Calculated properties

DFT (r2SCAN) predicts that Rb₅AgO₂Se in P4/mmm has a formation energy of -1.13 eV/atom.
DFT (r2SCAN) predicts that Ag₂F₃ in P4/mmm has a formation energy of -1.16 eV/atom.
PET-OMat-S (machine-learned potential) predicts that Y₂Pt₆Al in C2/m has a formation energy of -1.09 eV/atom.
DFT (r2SCAN) predicts that NbW2Ge2Si4 in Fmm2 has a formation energy of -0.21 eV/atom.
DFT (LDA) predicts that Sr2TeSe2 in I4/mmm has a formation energy of -1.65 eV/atom.
DFT-PBEsol gives CuPS₃ in C2/m (C2/m order with 43% unlike pairs) a formation energy of -0.03 eV/atom.
PET-MAD-S 1.6 (machine-learned potential) gives Zr2WGe2 in P4/mbm a formation energy of -0.63 eV/atom.
RPA@r2SCAN gives SrSiO3 in Pm-3m a formation energy of -3.06 eV/atom. As measured, SrSiO3 (C2/c) has a formation enthalpy of -371.2 kcal/mol (single crystal, 298 K).
PET-OMat-S (machine-learned potential) predicts that NbRuCoAl in F4̄3m has a formation energy of -0.46 eV/atom.
PET-OMat-S (machine-learned potential) predicts that ZrRh₄Au₄ in I4/mmm has a formation energy of -0.20 eV/atom.
vdW-DF3-opt2 gives C18H10Te2 in P21/c a formation energy of 0.12 eV/atom.
DFT (LDA) predicts that TaPtTe₄ in P2/m (remark: doubtful: it includes the strain energy of another functional's geometry) has a formation energy of -0.21 eV/atom.